{"compound": "ordered Sn0.25Si0.75C", "space_group": "#156", "method": "DFT (PBEsol)", "remark": "without LO-TO splitting", "highest Γ-point phonon frequency [cm-1]": 894}
{"compound": "FeKLaO6Ta", "space_group": "#99", "method": "MACE-MPA-0 (machine-learned potential)", "remark": "not the ground state; without LO-TO splitting", "highest Γ-point phonon frequency [cm-1]": 724}
{"compound": "RuNiGe4", "space_group": "R-3m", "method": "MACE-MPA-0 (machine-learned potential)", "remark": "without LO-TO splitting", "highest Γ-point phonon frequency [cm-1]": 188}
{"compound": "O4SiTi", "space_group": "#65", "method": "DFT (PBEsol)", "remark": "without LO-TO splitting", "highest Γ-point phonon frequency [cm-1]": 849}
{"compound": "Al2GaN3", "space_group": "#156", "method": "DFT (PBEsol)", "remark": "without LO-TO splitting", "highest Γ-point phonon frequency [cm-1]": 773}
{"compound": "NiSi4Zr", "space_group": "#166", "method": "MACE-MPA-0 (machine-learned potential)", "remark": "without LO-TO splitting", "highest Γ-point phonon frequency [cm-1]": 370}
{"compound": "B2 RuTi", "system": "at 6 GPa", "method": "DFT (PBEsol)", "remark": "without LO-TO splitting", "highest Γ-point phonon frequency [cm-1]": 244}
{"compound": "Zr3Mo3Si2", "space_group": "R32", "method": "PET-OMAD-S (machine-learned potential)", "remark": "without LO-TO splitting", "highest Γ-point phonon frequency [cm-1]": 299}
{"compound": "Be2BiI", "space_group": "P3m1", "method": "PBE+D3(BJ)", "remark": "without LO-TO splitting", "highest Γ-point phonon frequency [cm-1]": 495}
{"compound": "ordered Si0.5Sn0.5", "space_group": "#25", "method": "GFN1-xTB (tight binding)", "remark": "without LO-TO splitting", "highest Γ-point phonon frequency [cm-1]": 448}
{"compound": "GeSi2", "space_group": "Imm2", "method": "AM05", "remark": "without LO-TO splitting", "highest Γ-point phonon frequency [cm-1]": 478}
{"compound": "BaF6Mg2", "space_group": "#164", "method": "PET-MAD-S 1.6+D3(BJ) (machine-learned potential)", "remark": "without LO-TO splitting", "highest Γ-point phonon frequency [cm-1]": 616}